Computed values

When TiNbAl2 [No. 123] is calculated with BEEF-vdW, the electronic density of states near the Fermi level (within about 0.4 eV) is 0.710 states/eV per atom. When BaNi2Ga2 [No. 63] is calculated with r2SCAN, the electronic density of states near the Fermi level (within about 0.4 eV) is 0.598 states/eV per atom. When CoPS (cobalt phosphosulfide) [No. 29] is calculated with r2SCAN, the bulk modulus B is 159 GPa. When Li_{i} (q = 0) in Ba2UNiO6 [No. 225] (40-site supercell) is calculated with BLYP+U, the net spin magnetisation per cell is 9 μ_B and the largest local magnetic moment (spin contribution) is 1.723 μ_B. We ran HSE06 on In substituting for Mg (site 2 of 2) in Mg3Zn4O7 [Imm2] (1 in 6) and found that its computed widest DOS gap near the Fermi level E_F is 2.349 eV and its computed HOMO-LUMO gap is 0.000 eV. When ordered CdSn0.5Si0.5As2 [No. 82] is calculated with mBEEF (remark: doubtful: it includes the strain energy of another functional's geometry), the enthalpy of formation is -0.19 eV per atom. When Au substituting for Pd (site 2 of 7) in Pt3Pd13 [Amm2] (1 in 26) is calculated with PBEsol, the energy of substitution is -0.03 eV. We ran HSE06 on Co_{Fe} in Zr2Nb3Fe [No. 166] (on 1 of 4 sublattice sites) (remark: doubtful: it includes the strain energy of another functional's geometry) and found that its energy of substitution is -0.70 eV. When RbKBa4Bi2O10 [C2/m] is calculated with HSE06, the enthalpy of formation is -1.86 eV per atom. When MgLaPtIn3 [No. 51] is calculated with MVS, the electronic density of states near the Fermi level (within about 0.4 eV) is 0.284 states/eV per atom. We ran HSE06 on Gd3CuO6(1 1 0) surface [No. 2] (8.8 Å thin film) (remark: doubtful: the cells may differ in a second way, such as a distortion that only some of them made, so their differences needn't come from the stated change) and found that its computed band-gap energy is 1.82 eV. When YScO3 [R-3] is calculated with HSE06, the computed widest DOS gap near the Fermi level E_F is 6.213 eV and the computed HOMO-LUMO gap is 6.213 eV. Experimentally, YScO3 (phase not stated) has a band gap of 5.8 eV (film, co-sputtered on Ge). We ran MS-PBEl on CaPtGa(11-20) surface [No. 187] (8.6 Å thin film) and found that its computed band-gap energy is 0.00 eV. When V_{S} (q = 0) (site 1 of 2) in GaAlS3 [No. 155] (70-site supercell) is calculated with r2SCAN, the average displacement of first-nearest-neighbor atoms away from the defect site is -0.092 Å and the maximum host-atom displacement Δr_max is 1.069 Å. We ran r²SCAN+rVV10 on CdI2-type tin diselenide and found that its computed widest DOS gap near the Fermi level E_F is 0.887 eV and its computed HOMO-LUMO gap is 0.887 eV. In the lab, it shows a band gap of 1.02 eV. We ran r2SCAN on Sc2HfIr3(1 1 0) surface [No. 123] (4.4 Å thin film) and found that its work function is 3.95 eV.